| compound | case | functional | remark | hydrogen binding energy with respect to interstitial H 5.2 Å into amorphous Al2O3 (positive = bound), Fermi level in the middle of the amorphous InGaZnO4 band gap [eV] | H dissociation energy to interstitial H 5.2 Å into a-Al2O3, E_F at the CBM of a-InGaZnO4 [eV] |
|---|---|---|---|---|---|
| V_Al–H complex near the a-Al2O3/a-InGaZnO4 interface | 1.8 Å deep in a-Al2O3, measured from interface 1 | DFT-r2SCAN | one site in one model; includes a wider rearrangement of the stack; not checked against measurements | 1.21 | 1.21 |